Computed values

Crystal & Space group & Case & Theory & Remark & Result \\
\hline
BaSrOSe & P4/mmm & under an applied pressure of 2 GPa & HSE06 & - & theoretical minimum direct band gap 2.892 eV \\
NbH & I4/mmm & ε$_{biax}$ = -1.5% in the (001) plane & PBEsol & without LO-TO splitting & highest-frequency Γ mode without LO–TO splitting 1487 cm⁻¹ \\
MoRh$_9$ & P$\bar{6}$m2 & - & PET-OMat-S (machine-learned potential) & - & volume per atom 14.2 Å^3/atom \\
ZrGa$_8$ & I4/mmm & - & AM05 & - & density of states within about 0.2 eV of the Fermi energy 0.568 states/eV per atom \\
MoAlN$_2$ & P4/mmm & - & PBEsol & doubtful & density of states within about 0.2 eV of the Fermi energy 0.466 states/eV per atom; mean Fermi velocity ⟨v$_F$⟩ 5.791 10⁵ m/s \\
Hf$_3$InN$_4$ & Pm$\bar{3}$m & - & TPSS & - & theoretical VBM–CBM gap 0.00 eV \\
Ba2CrReO6 & Fm-3m & - & PBE & doubtful & lowest zone-centre optic mode frequency (negative when imaginary) 127.6 cm⁻¹ \\
In2Sb4Te9 & - & sheet & HSEsol & - & theoretical VBM–CBM gap 0.38 eV \\
CrCl$_3$ & - & freestanding sheet, cell parameters taken from CrBr$_3$ & PBE & without LO-TO splitting & highest-frequency Γ mode without LO–TO splitting 333 cm⁻¹ \\
MoSeTe & - & freestanding sheet & PW91 & doubtful & electron affinity χ 3.52 eV \\
Cd$_3$Zn$_5$ & Pmm2 & under an applied pressure of 6 GPa & AM05 & - & density of states within about 0.2 eV of the Fermi energy 0.241 states/eV per atom \\
Sr2MgWO6 & I4/m & - & PBE & doubtful & orientationally averaged effective hole mass (harmonic average) 1.896 m_0 \\
Ni2CuSn & F-43m & at 1.5 GPa & LDA & - & density of states within about 0.2 eV of the Fermi energy 0.543 states/eV per atom; mean Fermi velocity ⟨v$_F$⟩ 6.257 10⁵ m/s \\
ErTb$_2$FeP$_2$ & Pnma & - & PBE & - & lattice parameter a 10.86 Å; unit-cell edge length b 3.984 Å; c-axis lattice parameter 11.17 Å \\
CsSnClI$_2$ & Pmmm & - & revTPSS & doubtful: it includes the strain energy of another functional's geometry & E$_f$ -1.18 eV/atom \\
Zn2HfSnO6 & R3 & -2% biaxial strain in the (0001) plane & PBE & - & E$_{strain}$ 9.832 meV per atom; average in-plane normal stress (+ tensile, − compressive) -6.699 GPa \\